DFT results

According to DFT-r2SCAN, Ag2SiSe3 in Imm2 (remark: without LO-TO splitting) has a top zone-centre optical mode of 457 cm^-1.